{"formula": "zinc blende Si0.5Ge0.5", "case": "Co dopant on a Si site, an ordered alloy, charge -1, spin 1, about Cs symmetry, nucleus: Ge with 1 Co at 2.36 Å and 3 Si at 2.39 to 2.40 Å, 2.36 Å from the atom with the most spin", "xc": "r2SCAN on HSE06 geometries", "remark": "the isotropic part lacks core polarization", "isotropic component of the germanium-73 hyperfine tensor [MHz]": -15.8, "⁷³Ge axial hyperfine parameter b (defined by A∥ = a + 2b) [MHz]": -1.39}
{"formula": "α-cristobalite SiO2 (101) with silanol number αOH = 4.9 nm⁻² (single silanols)", "case": "surface O atom (bonded to Si, and to B of the adsorbate; 0.3 Å below the adsorbate-free surface's top heavy atom) beside the adsorbed product of the step O-H* + B(OEt)3 → O-B(OEt)2* + EtOH, 0.61 nm⁻² coverage", "xc": "r2SCAN+rVV10", "remark": "the product may have lower forms", "length of the O–Si bond [Å]": 1.60, "O(surface)-B(adsorbate) bond distance [Å]": 1.37}
{"formula": "amorphous phase of In-Ga-Zn-O with 2:3:1 cation stoichiometry", "case": "O atom (bonded to 1 In, 2 Ga and 1 Zn at 1.89 to 2.13 Å), defect-free quenched configuration #5", "xc": "LAK on r2SCAN geometries", "remark": "such values missed their lab check; a learned potential made the glass", "C_Q(¹⁷O) [MHz]": -1.96}
{"formula": "amorphous ternary oxide containing indium and gallium in a mole ratio of 1 to 1", "case": "In atom (neighbours O at 2.05, 2.05, 2.05 and 2.07 Å; nearest metal Ga at 3.16 Å; 4.93 Å from the defect) at an O vacancy with one H 3.1 Å away (charge 0; as H on metal; the missing O was bonded to 1 In and 2 Ga; the metals nearest to the vacant site are Ga at 1.9 Å, Ga at 2.2 Å, In at 2.2 Å, Ga at 2.6 Å and Ga at 3.5 Å)", "xc": "HSE06 on r2SCAN geometries", "remark": "not checked against measurements; a learned potential made the glass; it may ionize in a larger cell; this method's Ga and In couplings were 30 to 70% too small in two measured radicals; the isotropic part lacks core polarization; this form is never the stable one in HSE06", "¹¹⁵In Fermi contact hyperfine coupling [MHz]": 68.7, "principal value of A(¹¹⁵In) with the smallest magnitude [MHz]": 68.1, "¹¹⁵In hyperfine interaction along the principal axis of second-strongest coupling [MHz]": 68.2, "¹¹⁵In HFCC (largest-magnitude principal component) [MHz]": 69.7}
{"formula": "m-hafnium dioxide", "case": "complex of a Sn dopant on a Hf site and a C dopant on an O site, charge +1, spin 1/2, on the O site with 3 Hf at a mean 2.08 Å, about C1 symmetry, nucleus: C with 1 O at 1.41 Å, 1 Sn at 2.14 Å and 2 Hf at 2.31 to 2.33 Å, part of the defect and with the most spin", "xc": "r2SCAN on HSE06 geometries", "remark": "this charge is never the stable one; in a test radical the isotropic part was over 25% off the all-electron value", "¹³C Fermi contact term a [MHz]": 158, "axial component b of the carbon-13 hyperfine tensor (A∥ = a + 2b) [MHz]": 66.0}
{"formula": "Zn_Si defect near the interface between amorphous SiO2 and the amorphous InGaZnO4 beneath it", "case": "5.3 Å into the amorphous SiO2 from interface 1, at a site bonded to 4 O, Fermi level at the VBM of amorphous InGaZnO4, against hcp Zn and Si", "xc": "hybrid DFT (HSE06)", "remark": "one site in one model; a hybrid's energy for a metal is a doubtful reference; not checked against measurements", "E^f (q = 0) [eV]": 8.80, "E^f (q = -1) [eV]": 11.36, "E^f (q = -2) [eV]": 13.86}
{"formula": "cubic tungsten (W)", "sg": "#229", "case": "Ru randomly substituted for W, c = 6.0/100 per lattice site", "xc": "DFT (PBEsol)", "crystal density [g/cc]": 19.3, "volume change relative to the perfect crystal with the same number of lattice sites (uncertainty at least 0.5 percentage points) [%]": -0.7}
{"formula": "Si3Ge (P-4m2) with As on 1.04% of the Si sites (3.8×10²⁰ cm⁻³)", "case": "ordered alloy, periodic array of neutral dopants, site beside 2 Si and 2 Ge, at the undoped r2SCAN lattice, site symmetry mm2, no spin-orbit coupling", "xc": "DFT (r2SCAN)", "remark": "not checked against measurements; another form is close in energy, and other methods may prefer it; the sampled k-points may miss some valleys", "EF − EC (undoped host with the same number of electrons in jellium) [eV]": 0.298}